DFT results

crystal; symmetry; case; theory; remark; formation energy [eV]
CuAlGe; F-43m; neutral Cu antisite on the Al site, 24-atom cell, chemical potentials of the pure elements; HSE; doubtful: it includes the strain energy of another functional's geometry; 0.33
La2Ni2Zn; Immm; neutral La monovacancy, 30-atom cell, chemical potentials of the pure elements; r²SCAN; -; 1.83